DFT results

Zr2TiMnS6 (R3), neutral Mn-on-Zr antisite (site 1 of 2), 30-atom cell
functional: PBEsol+DMFT
max. long-lived d moment (PM state): 4.231 μ_B
maximum short-time (τ = 0) d-shell moment: 4.306 μ_B

CsIrS2 (P63/mmc), neutral Cu interstitial, 32-atom cell
functional: DFT-r2SCAN
greatest distance moved by any host atom: 0.637 angstrom

ordered Ba0.25Sr0.75O (Pm-3m), As replacing O (next to 6 Sr), 1 in 16
functional: DFT-HSE06
remark: doubtful: it includes the strain energy of another functional's geometry
substitutional energy: 6.2 eV

As2CrLa (R-3m)
functional: MACE-MPA-0 (machine-learned potential)
mean atomic volume: 22 Å^3/atom

scheelite-type CaO4W, Mn replacing W, 12.5% Mn
functional: DFT-HSE06
unit cell dimension a: 5.238 angstrom
c lattice constant: 11.46 angstrom
mean dopant-site bond length (CN = 4): 1.634 angstrom
relative change in volume per atom: -0.427 %

Ag3As2O8 (P-1), neutral Ag vacancy defect (5-fold site), 26-atom cell
functional: DFT-HSE06
DOS near E_F (about ±0.4 eV): 0.185 states/eV per atom

HfZr2 (P-62m)
functional: DFT-PBEsol
DOS near E_F (about ±0.4 eV): 1.097 states/eV per atom

delta-YH2 (Fm-3m)
functional: vdW-DF2
DOS near E_F (about ±0.4 eV): 0.236 states/eV per atom

Nb2O6Ta (P42/mnm)
functional: SevenNet-0 (machine-learned potential)
remark: without LO-TO splitting
highest-frequency Γ mode without LO–TO splitting: 702 cm-1

Sr2NiBiO6 (I4/mmm)
functional: DFT-r2SCAN
DOS near E_F (about ±0.4 eV): 0.118 states/eV per atom

CuGaLaPd (R3m)
functional: AM05
calculated band gap: 0.0 eV

BaCoO8Te2 (C2/m), (1 0 0) face, 4.2 Å film
functional: DFT-r2SCAN
average nearest-neighbour interatomic distance: 1.909 angstrom
film thickness t from the outermost nuclear positions: 3.299 angstrom
minimum distance between any two atoms: 1.650 angstrom

GeS2 (I-42d), Ir replacing Ge, 1 in 10
functional: DFT-HSE06
remark: doubtful: it includes the strain energy of another functional's geometry
substitutional energy: 2.4 eV

CoFePd6 (P4/mmm), Ir replacing Co, 1 in 4
functional: mBEEF
remark: doubtful: it includes the strain energy of another functional's geometry
substitutional energy: 0.2 eV

1T-S2V
functional: PBEsol+DMFT
max. long-lived d moment (PM state): 0.454 μ_B
maximum short-time (τ = 0) d-shell moment: 1.837 μ_B

SrMgBiI (R-3m), sheet, 1 layer
functional: HSE06+D3
cleavage energy: 0.1 J m⁻²